DFT results

Compound & Case & Method & Remark & ΔE_HOMO relative to the polar Pca2_1 film, aligned at the anions [eV] & Conduction band minimum relative to that of the polar Pca21 film (aligned at the anions) [eV] \\
\hline
magnesium-doped o-HfO2 (Pbcn), dopant content 3.12% of cation sites, compensating oxygen-vacancy content 1.56% of oxygen sites & clamped to the polar phase's (001) plane at -1% biaxial strain, in its own lowest orientation, one quasi-random Hf31MgO63 cell & HSE06 on r2SCAN+rVV10 geometries & not checked against measurements & -0.34 & -0.15 \\